Computed values

crystal	symmetry	system	theory	remark	E_f,eff (low T, stoichiometric composition) [eV]
Al3Lu	Pm-3m	added Lu atom, having taken the site of one Al, which it pushed off	r2SCAN + dilute-defect thermodynamics	not checked against measurements	3.99
Ni5Al3	Cmmm, no. 65	additional atom of aluminum, on the Ni sublattice, displacing the host Ni, axes chosen with a < b	RPBE + dilute-defect thermodynamics	not checked against measurements; may not be converged with the cell's size; may depend on the cell's size	3.70
Ru2Si	Pnma, no. 62	additional atom of ruthenium, kick-out configuration on an Si site	RPBE + dilute-defect thermodynamics	not checked against measurements; may depend on the cell's size	3.37